DFT results

Formula & Space group & System & Method & Remark & Result \\
\hline
reaction Ni(CH2CHCH2)(Cp)* → Ni(cyclo[CCHCHCHCH])(CH2CHCH2)* + H* on Ni-terminated δ-Ni2Si(100) (axes b < a < c) precovered with 3.8 Cl per nm² & - & 1.05 nm² surface supercell & r²SCAN+rVV10//rev-vdW-DF2 & the same calculation in rev-vdW-DF2 missed its lab check on clean surfaces' barriers; the layer rearranges into a higher form than its reference, and a lower one may exist & reaction barrier measured from the adsorbed reactant 1.29 eV; energy of the activated complex relative to the reactant in the gas phase -1.44 eV \\
TaN & P-62m & Co migration by the interstitial mechanism & r2SCAN & not checked against measurements; may not be converged with the cell's size & solution energy at the highest saddle point, relative to bulk Co 7.54 eV \\